First-principles data

Crystal, Space group, System, Theory, Result
CoGe3Pd2Ti3 (010) surface, No. 38, film thickness 17.2 Å, DFT (PBE), D(E) averaged from about 0.2 eV below to about 0.2 eV above E_F 0.765 states/eV per atom
AlTiW (001) surface, No. 42, film thickness 14.0 Å, DFT (PBEsol), D(E) averaged from about 0.2 eV below to about 0.2 eV above E_F 1.111 states/eV per atom
HfN2Ti (110) surface, No. 123, film thickness 4.3 Å, DFT-LDA, D(E) averaged from about 0.2 eV below to about 0.2 eV above E_F 0.518 states/eV per atom
AlHfPd (110) surface, No. 216, film thickness 6.5 Å, AM05, D(E) averaged from about 0.2 eV below to about 0.2 eV above E_F 1.045 states/eV per atom
güggenite (Cu2MgO3), -, "(010) surface plane, film thickness 14.3 Å", DFT (PBE), D(E) averaged from about 0.2 eV below to about 0.2 eV above E_F 0.388 states/eV per atom; maximum local spin moment 0.343 μB
NiPtRu2 (010) surface, No. 8, film thickness 6.6 Å, DFT-LDA, D(E) averaged from about 0.2 eV below to about 0.2 eV above E_F 1.686 states/eV per atom
Mo5Ti (100) surface, No. 10, film thickness 10.9 Å, DFT (PBEsol), D(E) averaged from about 0.2 eV below to about 0.2 eV above E_F 0.886 states/eV per atom
AgBiIn (010) surface, No. 44, film thickness 4.2 Å, DFT (PBEsol), D(E) averaged from about 0.2 eV below to about 0.2 eV above E_F 0.759 states/eV per atom
CoNi4Si10 (001) surface, No. 12, film thickness 8.1 Å, vdW-DF2, D(E) averaged from about 0.2 eV below to about 0.2 eV above E_F 0.445 states/eV per atom
fcc La, -, -, DFT-LDA, D(E) averaged from about 0.2 eV below to about 0.2 eV above E_F 1.718 states/eV per atom; average Fermi velocity 4.252 10⁵ m/s
RuNi, C2/m, "(100) surface, 4.2 Å film", DFT (PBEsol), D(E) averaged from about 0.2 eV below to about 0.2 eV above E_F 1.736 states/eV per atom
FMnO, No. 62, "2D sheet, 2L", rev-vdW-DF2, D(E) averaged from about 0.2 eV below to about 0.2 eV above E_F 0.236 states/eV per atom; spin polarization P close to the Fermi level 100 %; maximum local spin moment 3.711 μB